Computed values

compound	symmetry	system	functional	remark	electron band mass [m_e]
ScB5N6	P-62m, #189	-	rev-vdW-DF2	-	0.66
brownmillerite In2Sr2O5	Ima2, #46	-0.8% [100] uniaxial strain	TPSS	-	0.30
silver chromite (AgCrO2)	P2/m, #10	-	PBEsol+U	-	0.83
TiBi2PbO6	R3, #146	(0001)-plane biaxial strain: +2%, cell clamped out of plane	PBEsol	doubtful	0.97
B4PN3	P-43m, #215	-	PBE	-	0.36
thortveitite-type scandium disilicate	-	-	PBE	-	2.07
YGaAl2N4	Pm	on the lattice of InGaAl2N4	LDA	-	0.29
Tl2ClBr	P4mm	on the lattice of Cs2ClBr	AM05	-	0.71
SnTi2SiO8	Pmmm, #47	P = 4 GPa	vdW-DF-C09	-	0.79
Zn4CdMg3O8	Pm, #6	shear strain of +1.5% between the [001] and [010] directions	PBE	-	0.22
KAlTi2O6	Pmm2	-	PBEsol	doubtful	2.85
AlIn3O6	Cm, #8	-	PBE+D3	-	0.18
Ag2NaPS4	P-42c, #112	-	LDA	-	0.24
In3ScO6	R3, #146	(0001)-plane biaxial strain: +1.6%, cell clamped out of plane	PBE	-	0.25
elpasolite AlNaRb2F6	Fm-3m, #225	-	PBE+D3(BJ)	-	0.49
orthorhombic zinc germanium nitride	-	-	PBE+D3	-	0.17
Nb2LiCsO6	R3m, #160	-	PBE	doubtful	1.48
AlLu4LiSe8	F-43m, #216	under biaxial strain of +2.4% in the (110) plane	revTPSS	-	0.28
Mg4ZnO5	I4/mmm	-	PW91	-	0.34
ZnMgSi2O6	Cm, #8	+1% [010] uniaxial strain	optB88-vdW	-	0.39
WHfO5	Pmn21, #31	under biaxial strain of +2% in the (010) plane	RPBE	-	0.65
MgCdZn2O4	P1	-	mBJ	-	0.38
In2AlGa3N6	P31m, #157	-	PW91	-	0.14
Rb4GeS4	P-43m, #215	-	PBEsol	-	0.41